First-principles data

When Li₄Mg₂CS₂ in P-3m1 is calculated with r2SCAN+rVV10 with independent particles and HSE06's gap, the IPA optical dielectric constant is 5.18, the polarization anisotropy of the absorption onset is 0.26 eV, the maximum theoretical power conversion efficiency (PCE) of a solar absorber layer 500 nm thick is 7.4 % and the absorption coefficient at 589 nm is 0.00 per μm.
We ran an independent-particle absorption spectrum (r2SCAN+rVV10, shifted to HSE06's gap) on RbSn₂F₅ in Cm and found that its IPA optical dielectric constant is 3.60, its polarization anisotropy of the absorption onset is 0.01 eV and its calculated absorption onset relative to the band gap is 0.52 eV.
When Na₃InSiS₄ in P2₁ is calculated with r2SCAN with independent particles and HSE06's gap, the IPA optical dielectric constant is 4.51, the Abbe number is 10.6, the polarization anisotropy of the absorption onset is 0.22 eV, the maximum theoretical power conversion efficiency (PCE) of a solar absorber layer 500 nm thick is 3.4 % and the absorption coefficient at 589 nm is 0.00 per μm.
When Mo₂Se₃S in P3m1 (gap: HSE06, wavelength: 589, thickness: 500) is calculated with r2SCAN+rVV10 with independent particles and HSE06's gap, the IPA optical dielectric constant is 12.90.
We ran r2SCAN with independent particles and HSE06's gap on Mg₃ZnO₄ in I4/mmm (gap: HSE06, wavelength: 589, thickness: 500) and found that its IPA optical dielectric constant is 3.18.
We ran an independent-particle absorption spectrum (r2SCAN+D4, shifted to HSE06's gap) on Cu₂UO₂Cl₄ in I4/m and found that its IPA optical dielectric constant is 3.71, its independent-particle birefringence Δn in the long-wavelength limit is 0.112, its index of refraction n(λ → ∞) at the independent-particle level is 1.93 and its calculated absorption onset relative to the band gap is 0.03 eV.
When K7SbS6 in R3 is calculated with an independent-particle absorption spectrum (r2SCAN, shifted to HSE06's gap), the IPA optical dielectric constant is 3.49, the independent-particle birefringence Δn in the long-wavelength limit is 0.013, the index of refraction n(λ → ∞) at the independent-particle level is 1.87, the polarization anisotropy of the absorption onset is 0.10 eV and the calculated absorption onset relative to the band gap is 0.10 eV.
When AuPO₄ in C2/c is calculated with r2SCAN+rVV10 with independent particles and HSE06's gap, the IPA optical dielectric constant is 3.84, the Abbe number is 19.0, the polarization anisotropy of the absorption onset is 0.13 eV and the absorption coefficient at 589 nm is 0.00 per μm.
When NaNbTe₂ in P6₃/mmc is calculated with r2SCAN+rVV10 with independent particles and G0W0's gap, the IPA optical dielectric constant is 13.21 and the polarization anisotropy of the absorption onset is 0.45 eV.
We ran r2SCAN+rVV10 with independent particles and G0W0's gap on AlSbO3 in R-3 and found that its IPA optical dielectric constant is 3.38.
We ran r2SCAN+rVV10 with independent particles and HSE06's gap on CsBrCl₄ in C2/m and found that its IPA optical dielectric constant is 3.78, its Abbe number is 12.6, its polarization anisotropy of the absorption onset is 3.87 eV and its absorption coefficient at 589 nm is 0.00 per μm.
When Na2AgSb in Cmcm is calculated with r2SCAN+rVV10 with independent particles and r2SCAN+rVV10's gap, the IPA optical dielectric constant is 11.36 and the polarization anisotropy of the absorption onset is 0.52 eV.
We ran r2SCAN with independent particles and HSE06's gap on CdTc2O6S2 in P-3m1 and found that its IPA optical dielectric constant is 4.92, its polarization anisotropy of the absorption onset is 0.06 eV, its maximum theoretical power conversion efficiency (PCE) of a solar absorber layer 500 nm thick is 7.8 % and its absorption coefficient at 589 nm is 0.00 per μm.
We ran r2SCAN with independent particles and HSE06's gap on SnF₂ in P4₂/mnm and found that its IPA optical dielectric constant is 3.54, its Abbe number is 14.9, its polarization anisotropy of the absorption onset is 0.79 eV and its absorption coefficient at 589 nm is 0.00 per μm.
When BaSbS₃ in P2₁/c is calculated with r2SCAN with independent particles and HSE06's gap, the IPA optical dielectric constant is 5.28, the Abbe number is 8.1, the polarization anisotropy of the absorption onset is 0.18 eV, the maximum theoretical power conversion efficiency (PCE) of a solar absorber layer 500 nm thick is 6.0 % and the absorption coefficient at 589 nm is 0.00 per μm.
When Ag₂TiO₃ in C2/m is calculated with r2SCAN with independent particles and HSE06's gap, the IPA optical dielectric constant is 5.95, the polarization anisotropy of the absorption onset is 0.16 eV, the maximum theoretical power conversion efficiency (PCE) of a solar absorber layer 500 nm thick is 9.7 % and the absorption coefficient at 589 nm is 0.00 per μm.